DFT results

the 4H-SiC(0001)/Zr2Si interface was studied in DFT-r2SCAN, where its interfacial energy σ equals 1.50 J m-2.

TiS2(0001) deposited on SrS2(112) was studied in r2SCAN+rVV10, where its ideal work of separation equals 0.57 J m-2, its shortest interatomic distance across the interface equals 2.83 Å and its potential step due to the interface dipole equals 1.88 eV.